compound  symmetry  case  method  remark  result
Mg3CdZn2O6  P3m1  neutral Mg vacancy (site 3 of 3), 36-atom cell, from the pure elements  SevenNet-0 (machine-learned potential)  -  formation energy 7.60 eV
In3GaTe4  Pm  sheet, 2 layers  DFT-LDA  doubtful  ionization potential (IP) 5.17 eV
MgZn4O5  Cm  neutral Zn vacancy (site 3 of 4), 30-atom cell, from the pure elements  r2SCAN+D3(BJ)  doubtful: it includes the strain energy of another functional's geometry  formation energy 6.35 eV
L12 Fe3Pt  Pm-3m  (111) facet, 4.2 Å slab  PET-OMat-S (machine-learned potential)  -  surface energy 1.93 J m-2
Ag2ZnSiSO3  Pc  -  DFT-LDA  -  computed bandgap energy 0.67 eV
Co3Pd2  -  (001) surface slab, around 8 Å thick, {210} surface in the parent cubic setting, substitutional Ag on the outermost Pd sites  WC  -  electronic density of states near the Fermi level (within about 0.2 eV) 1.096 states/eV per atom; near-EF spin polarization -70.04 %; largest single-site spin moment (m_max) 1.840 Bohr magnetons
Hf2ZrTi3N6  P2/m  S substituting for N (next to 1 Hf, 4 Ti and 1 Zr), 8.33% S  PW91  -  electronic density of states near the Fermi level (within about 0.4 eV) 0.384 states/eV per atom
RbLaAl2As2  Pm  tin dopant on an arsenic site (3-fold site), 1 out of 8  GGA-PBE  -  substitution energy 1.21 eV